Computed values

* monoclinic ScZr$_{2}$Au$_{6}$ in C2/m: hybrid DFT (HSE06) electronic DOS in a window of about ±0.4 eV centered on the Fermi energy 0.314 states/eV per atom
* orthorhombic SrLa$_{5}$In$_{6}$ in Immm, neutral interstitial indium, 24 atoms per supercell: HSEsol electronic DOS in a window of about ±0.4 eV centered on the Fermi energy 0.553 states/eV per atom
* cubic ScFe$_{4}$Ga in F$\bar{4}$3m, niobium-for-scandium substitution, site fraction 1/4: HISS electronic DOS in a window of about ±0.4 eV centered on the Fermi energy 0.338 states/eV per atom, spin polarisation in the vicinity of the Fermi level -23.49 %, maximum site-projected spin moment 3.017 Bohr magnetons
* cubic SrLaAuGe in F$\bar{4}$3m, neutral lanthanum vacancy defect, 32 atoms per supercell: r2SCAN+D3(BJ)+SOC electronic DOS in a window of about ±0.4 eV centered on the Fermi energy 0.436 states/eV per atom
* trigonal Ti$_{3}$Ta$_{3}$C$_{4}$Si$_{2}$ in P$\bar{3}$m1: r2SCAN-L electronic DOS in a window of about ±0.4 eV centered on the Fermi energy 0.355 states/eV per atom
* ErNi3Si2 in #191: hybrid DFT (HSE06) (remark: doubtful: the cells may be in different spin or electronic states, so their differences needn't come from the stated change) electronic DOS in a window of about ±0.4 eV centered on the Fermi energy 0.683 states/eV per atom
* Co2Ni3Si10 in I4/mmm, Al substituting for Si (site 3 of 3), 5% Al: hybrid DFT (HSE06) (remark: doubtful) electronic DOS in a window of about ±0.4 eV centered on the Fermi energy 0.165 states/eV per atom
* HfZrV4 in F-43m, neutral Zr vacancy, 24-atom cell: hybrid DFT (HSE06) electronic DOS in a window of about ±0.4 eV centered on the Fermi energy 0.989 states/eV per atom
* B2 RuAl in Pm-3m, In substituting for Ru, 1 in 16: hybrid DFT (HSE06) electronic DOS in a window of about ±0.4 eV centered on the Fermi energy 0.449 states/eV per atom
* PtNi3Ge2Si2 in P4mm: SCAN+rVV10 electronic DOS in a window of about ±0.4 eV centered on the Fermi energy 0.285 states/eV per atom
* monoclinic Ga$_{6}$Al$_{2}$N$_{5}$P$_{3}$ in Cm: hybrid DFT (HSE06) electronic DOS in a window of about ±0.4 eV centered on the Fermi energy 0.019 states/eV per atom
* Nb3VMo2Si4 in Amm2: r2SCAN-L electronic DOS in a window of about ±0.4 eV centered on the Fermi energy 0.674 states/eV per atom
* rhombohedral Pt$_{2}$Cu$_{4}$Al$_{9}$ in R3: r2SCAN-L electronic DOS in a window of about ±0.4 eV centered on the Fermi energy 0.233 states/eV per atom
* cubic WPt$_{12}$ in Im$\bar{3}$: hybrid DFT (HSE06) electronic DOS in a window of about ±0.4 eV centered on the Fermi energy 0.756 states/eV per atom
* orthorhombic CaCu$_{2}$O$_{3}$ in Pmmn, gold-for-copper substitution, site fraction 1/16: DFT (r2SCAN) (remark: doubtful: the cells may differ in a second way, such as a distortion that only some of them made, so their differences needn't come from the stated change) electronic DOS in a window of about ±0.4 eV centered on the Fermi energy 0.254 states/eV per atom
* HfNb2WN2 in P4mm: DFT (r2SCAN) electronic DOS in a window of about ±0.4 eV centered on the Fermi energy 0.633 states/eV per atom